- non-crystalline Ge0.36As0.21Te0.25S0.18: r2SCAN with HSE06's shift (remark: a learned potential made the glass; this method failed a lab check: Tauc gap, between like materials) calculated Tauc gap 0.571 eV
- amorphous Al37Ta35Hf28 oxide: r2SCAN (remark: a learned potential made the glass) static dielectric constant 14.1
- non-crystalline Ge0.3Zn0.29Sn0.24Si0.17O1.71: r2SCAN+rVV10 (remark: a learned potential made the glass) density 4.828 g/cm³, Young's modulus 86.3 GPa, mean coordination of the cations 4.65, mean bond length 1.905 Å, formation energy -1.91 eV/atom
- amorphous In40Sn24Ga23Zn13 oxide: r2SCAN (remark: a learned potential made the glass) static dielectric constant 15.1
- non-crystalline Hf0.47Si0.31Zr0.13Mg0.09O1.91: r2SCAN with HSE06's shift (remark: a learned potential made the glass) calculated Tauc gap 5.67 eV, refractive index at 633 nm 1.903
- non-crystalline In–Ge–Te (20 at.% In, 30 at.% Ge and 50 at.% Te): r2SCAN with HSE06's shift (remark: a learned potential made the glass; this method failed a lab check: Tauc gap, between like materials) calculated Tauc gap 0.448 eV
- non-crystalline Zr0.57Si0.26Hf0.17O2: r2SCAN with HSE06's shift (remark: a learned potential made the glass) calculated Tauc gap 5.29 eV, refractive index at 633 nm 2.029
- amorphous Ti50La41Zr9 oxide: r2SCAN+rVV10 (remark: a learned potential made the glass) density 5.143 g/cm³, Young's modulus 99.5 GPa, mean coordination of the cations 6.33, mean bond length 2.226 Å, formation energy -3.58 eV/atom